Simulation summary

Calculations on the electron-induced loss of a singly charged bromine cation from gas-phase HfOBr<sub>2</sub> leaving neutral HfOBr and 2 free electrons with PBE0-D3(BJ)//ωB97X-D3(BJ) (remark: not checked against measurements) yield a thermochemical threshold E<sub>th</sub>(0 K) of 16.02 eV.
Calculations on electron-impact cracking of Co(SiH<sub>3</sub>)(CO) gas to Co(SiH<sub>3</sub>)⁺ + CO + 2e⁻ with r2SCAN-D4//ωB97X-D3(BJ) (remark: not checked against measurements) yield a thermochemical threshold E<sub>th</sub>(0 K) of 9.46 eV.
Calculations on dissociative electron attachment to gas-phase SiFI3 yielding F⁻ and SiI3 with CCSD(T)//ωB97X-D3(BJ) (remark: not checked against measurements) yield a thermochemical threshold E<sub>th</sub>(0 K) of 2.82 eV.
With r2SCAN-D4//ωB97X-D3(BJ), we obtain for the gas-phase dissociative ionization e⁻ + AlHEt2 → AlEt2 + H⁺ + 2 e⁻ (remark: not checked against measurements) a thermochemical threshold E<sub>th</sub>(0 K) of 17.03 eV.
Calculations on dissociative electron attachment to gas-phase Ni(CO)<sub>2</sub>(PF<sub>3</sub>) producing Ni(CO)<sub>2</sub>⁻ and PF<sub>3</sub> with B2GP-PLYP-D3(BJ)//ωB97X-D3(BJ) (remark: not checked against measurements; the double hybrid and the other functionals disagree; spin-contaminated) yield a thermochemical threshold E<sub>th</sub>(0 K) of 2.84 eV.
With B2GP-PLYP-D3(BJ)//ωB97X-D3(BJ), we obtain for the gas-phase electron-impact dissociative ionization e + MoO<sub>2</sub>Br → MoO<sub>2</sub>⁺ + Br + 2e (remark: not checked against measurements; spin-contaminated) a thermochemical threshold E<sub>th</sub>(0 K) of 12.66 eV.
Calculations on the gas-phase dissociative ionization e⁻ + MoCl3(OEt) → MoCl3 + OEt⁺ (rearranged) + 2 e⁻ with ωB97M-V//ωB97X-D3(BJ) (remark: not checked against measurements) yield a thermochemical threshold E<sub>th</sub>(0 K) of 9.47 eV.
With PBE0-D3(BJ)//ωB97X-D3(BJ), we obtain for the gas-phase dissociative ionization e⁻ + CF3COMe → CF3C(O)CH2 + H⁺ + 2 e⁻ (parent molecule: 1,1,1-trifluoroacetone) a thermochemical threshold E<sub>th</sub>(0 K) of 17.55 eV.
With ωB97M-V//ωB97X-D3(BJ), we obtain for the gas-phase dissociative ionization e⁻ + Ru(CO)4(NH3) → Ru(CO)3(NH3) + CO⁺ + 2 e⁻ (remark: not checked against measurements) a thermochemical threshold E<sub>th</sub>(0 K) of 15.33 eV.
Calculations on the process BiI(g) + e⁻ → Bi⁺(g) + I(g) + 2e⁻ with PBE0-D3(BJ)//ωB97X-D3(BJ) (remark: not checked against measurements; an atom's spin-orbit lowering may be too small) yield a thermochemical threshold E<sub>th</sub>(0 K) of 9.59 eV.
With ωB97M-V//ωB97X-D3(BJ), we obtain for ZnF⁻ formation by electron attachment to gas-phase ZnFCl with loss of a neutral chlorine atom (remark: not checked against measurements) a thermochemical threshold E<sub>th</sub>(0 K) of 2.42 eV.
Calculations on MnF<sub>2</sub>⁻ formation by electron attachment to gas-phase MnF<sub>3</sub> with loss of a neutral fluorine atom with PBE0-D3(BJ)//ωB97X-D3(BJ) (remark: not checked against measurements) yield a thermochemical threshold E<sub>th</sub>(0 K) of 2.12 eV.